Calculated properties

## stannite Ag$_2$ZnSnS$_4$, Sb$_\text{Sn}$ defect
HSE06 hybrid DFT results
(+1/0) thermodynamic transition level above the valence band edge: 0.98 eV
(+1/0) thermodynamic transition level below the conduction band edge: 0.36 eV